- otherwise clean Si0.25Ge0.75(001)-2×1, band of the Si-H stretch of SiH bonded to two Ge and Si (one mode per cell) at the reacting site before the step H* + H* → H2(g) (at neighbouring atoms of two dimers in one row (Si-H and Si-H)), supercell cross-section 2.5 nm²: r2SCAN+rVV10 mean length of the stretching bonds 1.491 Å, Cartesian force constant between the bond's two atoms (along the bond) 16.3 eV/Å²